[rev-vdW-DF2] monoclinic Hf₆Se₅Te₇ [Pm, no. 6]: formation energy = -1.02 eV per atom
[rVV10] rhombohedral Se₆VZr₂ [R3̄, no. 148]: formation energy = -1.04 eV per atom
[HSE] orthorhombic IrLa₂O₇Y [Ama2, no. 40] (remark: doubtful: it includes the strain energy of another functional's geometry): formation energy = -2.72 eV per atom
[HSE] La6NO5 [C2/m] (remark: doubtful: it includes the strain energy of another functional's geometry): formation energy = -2.66 eV per atom
[r2SCAN+rVV10] orthorhombic CaNi₂O₅ [Cmcm, no. 63] (remark: not the ground state): formation energy = -1.31 eV per atom
[HSE06+D3(BJ)] monoclinic STe [C2, no. 5]: formation energy = -0.01 eV per atom
[PET-MAD-S 1.6 (machine-learned potential)] Sr4Pt2Cd6Al5Ga3 [Fmm2]: formation energy = -0.41 eV per atom
[SCAN] orthorhombic Al₆Co₂Ni₃Ru [Pmm2, no. 25] (remark: doubtful: it includes the strain energy of another functional's geometry): formation energy = -0.78 eV per atom
[optB88-vdW] monoclinic Ga₂InSeTe₂ [Cm, no. 8] (remark: doubtful: it includes the strain energy of another functional's geometry): formation energy = -0.39 eV per atom
[HSE] monoclinic AuCuS₄ [P2/c, no. 13]: formation energy = -0.05 eV per atom
[SevenNet-0 (machine-learned potential)] orthorhombic SiV₅ [Cmmm, no. 65]: formation energy = -0.21 eV per atom
[DFT-LDA] tetragonal ordered Hf₀.₅Ti₀.₅B₂ [I4̄m2, no. 119] (remark: doubtful: it includes the strain energy of another functional's geometry): formation energy = -1.05 eV per atom